1. C (Fd-3m), Re on C's site, net spin 2 μB at charge +1 and 1 μB at charge 0: r²SCAN ΔQ (+1/0) 0.19 amu^½ Å, maximum displacement of any atom between the q = +1 and q = 0 geometries 0.01 Å